First-principles data

[r²SCAN] Y₃Rh₉B₂As [P3̄m1, trigonal]: plasma frequency = 2.35 eV, rms Fermi velocity = 2.30 ×10⁵ m/s, resistivity times mean free path = 24.0 ×10⁻¹⁶ Ω m², lowest plasma frequency = 2.17 eV, highest plasma frequency = 2.43 eV, resistivity times mean free path along best axis = 22.7 ×10⁻¹⁶ Ω m²
[r²SCAN] TiMoB₂ [Amm2, orthorhombic]: plasma frequency = 3.28 eV, rms Fermi velocity = 5.03 ×10⁵ m/s, resistivity times mean free path = 24.5 ×10⁻¹⁶ Ω m², lowest plasma frequency = 2.78 eV, highest plasma frequency = 3.51 eV, resistivity times mean free path along best axis = 20.9 ×10⁻¹⁶ Ω m²
[r²SCAN] Cu2Hg2SF6 [Fd-3m]: plasma frequency = 1.16 eV, rms Fermi velocity = 1.61 ×10⁵ m/s, resistivity times mean free path = 61.0 ×10⁻¹⁶ Ω m², spin polarisation of current = -100 %
[r²SCAN] AgZn4Ga [C2/m]: plasma frequency = 7.92 eV, rms Fermi velocity = 12.0 ×10⁵ m/s, resistivity times mean free path = 10.1 ×10⁻¹⁶ Ω m², lowest plasma frequency = 7.71 eV, highest plasma frequency = 8.29 eV, resistivity times mean free path along best axis = 9.70 ×10⁻¹⁶ Ω m²
[r²SCAN] Rh₃Sn₂ [P3̄m1, trigonal]: plasma frequency = 4.24 eV, rms Fermi velocity = 6.36 ×10⁵ m/s, resistivity times mean free path = 20.5 ×10⁻¹⁶ Ω m², lowest plasma frequency = 3.33 eV, highest plasma frequency = 4.63 eV, resistivity times mean free path along best axis = 17.7 ×10⁻¹⁶ Ω m²
[r²SCAN] Ni₂RhCu [Cm, monoclinic]: plasma frequency = 5.51 eV, rms Fermi velocity = 4.29 ×10⁵ m/s, resistivity times mean free path = 8.04 ×10⁻¹⁶ Ω m², lowest plasma frequency = 4.36 eV, highest plasma frequency = 6.31 eV, resistivity times mean free path along best axis = 5.93 ×10⁻¹⁶ Ω m²
[r²SCAN] Ti₅AlTe₂ [I4/mcm, tetragonal]: plasma frequency = 2.51 eV, rms Fermi velocity = 2.22 ×10⁵ m/s, resistivity times mean free path = 18.9 ×10⁻¹⁶ Ω m², lowest plasma frequency = 2.16 eV, highest plasma frequency = 3.09 eV, resistivity times mean free path along best axis = 13.8 ×10⁻¹⁶ Ω m²
[r²SCAN] La₅YAl₆ [Immm, orthorhombic]: plasma frequency = 2.79 eV, rms Fermi velocity = 5.13 ×10⁵ m/s, resistivity times mean free path = 35.9 ×10⁻¹⁶ Ω m², lowest plasma frequency = 2.61 eV, highest plasma frequency = 3.04 eV, resistivity times mean free path along best axis = 30.7 ×10⁻¹⁶ Ω m²